Simulation summary

YCu2Sn2 (P4/nmm), biaxially strained by +2% in the (001) plane by r2SCAN meta-GGA (remark: doubtful) -> D(E) averaged from about 0.2 eV below to about 0.2 eV above E_F 0.299 states/eV per atom, elastic strain energy 6.178 meV atom⁻¹
Ti2Ag5 (I4/mmm) by MS-B86bl -> heat of formation -0.1 eV/atom
C8H7BrO2 (P-1), pressure: 6 GPa by r²SCAN+D4 (remark: doubtful) -> orientationally averaged effective hole mass (harmonic average) 1.931 m0
MgHgTe2 (Amm2) by r2SCAN meta-GGA -> effective mass of electrons 0.08 m0
Sc6Bi4SeS (C2) by WC (remark: doubtful: it includes the strain energy of another functional's geometry) -> heat of formation -1.1 eV/atom
L12 FePd3 (Pm-3m), -2.4% uniaxial strain along [110] by PET-OMat-S (machine-learned potential) -> elastic strain energy 5.249 meV atom⁻¹, σ_uniaxial (tensile > 0) -4.996 GPa
PbSn2Mg2Te5 (I4mm), +2% uniaxial strain along [110] by HSE06 hybrid DFT -> calculated minimum direct band gap 0.906 eV, elastic strain energy 3.737 meV atom⁻¹, σ_uniaxial (tensile > 0) 1.897 GPa
AuAlSe2 (I-42d) by mTASK -> effective mass of electrons 0.15 m0
C3H12GaN (R3m) by r²SCAN+D3(BJ) (remark: without LO-TO splitting) -> highest optical phonon frequency at Γ 3135 cm⁻¹
VB3 (R-3m) by RPA@r²SCAN -> heat of formation -0.5 eV/atom
La2Ni3MnGa4 (P-4m2) by HSE06 hybrid DFT -> D(E) averaged from about 0.2 eV below to about 0.2 eV above E_F 0.546 states/eV per atom, spin polarisation in the vicinity of the Fermi level 6.52 %, maximum local spin moment 4.273 Bohr magnetons
Ru2RhCo4Ni (P4/mmm) by rVV10 (remark: doubtful) -> elastic constant C44 169.2 GPa, spin-orbit-induced magnetic anisotropy energy (positive for an easy axis) -0.070 meV atom⁻¹, K_u -0.919 MJ/m³, μ_orb of the most magnetic element 0.056 Bohr magnetons, ν_VRH 0.263, v_L (polycrystal) 6.145 km s⁻¹
LaReIn5 (P4/mmm) by TM -> D(E) averaged from about 0.2 eV below to about 0.2 eV above E_F 0.515 states/eV per atom
LuHI2 (P6_3/mmc) by vdW-DF (remark: without LO-TO splitting) -> highest optical phonon frequency at Γ 893 cm⁻¹
VNb5Sn2 (P-4m2) by r2SCAN meta-GGA -> heat of formation -0.2 eV/atom
Hf4Co (Ibam) by DFT (PBEsol) -> cell volume per atom 19 A^3/atom